Computed values

At the r²SCAN level, NiPtF6 in R-3 shows a crystal elongation from the Wulff construction of 1.12, a flatness of the equilibrium crystal shape of 1, an area fraction of the dominant facet family in the Wulff shape of 99 %, a weighted surface energy of the Wulff shape of 0.52 J/m2, a formation energy of a 5-nanometer particle of -1.775 eV/atom and a particle sphericity from the Wulff construction of 0.81.